According to HSE06 on r2SCAN geometries, an In atom (bonded to 6 O; to 5 O without the defect; 3.92 Å from the defect) at an O vacancy (charge +2; the missing O was bonded to 2 Ga and 1 Zn; nearest metals Ga at 1.9 Å, Zn at 1.9 Å, Ga at 2.0 Å, Zn at 3.2 Å and Zn at 3.3 Å) in InGaZnO4 quenched into the amorphous state at 3 K ps⁻¹ (remark: such values missed their lab check, which had only other elements; a learned potential made the glass) has a quadrupole coupling constant C_Q of ¹¹⁵In of 188 MHz.
According to LAK on r2SCAN geometries, an In atom (bonded to 6 O; 3.70 Å from the defect) at interstitial H (charge -1; as H on metal; nearest metals In at 1.8 Å, Ga at 1.9 Å, In at 2.8 Å, In at 3.0 Å and In at 3.2 Å) in amorphous 3:1:1 indium-gallium-zinc oxide (remark: such values missed their lab check, which had only other elements; a learned potential made the glass; usually not the lowest form at this charge) has a quadrupole coupling constant C_Q of ¹¹⁵In of 119 MHz.